Calculated properties

When RhTaO4 (I4_1md, No. 109) is calculated with r²SCANh, the band gap by r2SCANh is 2.30 eV.

When Zn2NiTa2O8 (C2/c, No. 15) is calculated with r²SCANh, the band gap by r2SCANh is 4.28 eV and the excess of the least direct gap over the band gap by r2SCANh is 0.17 eV.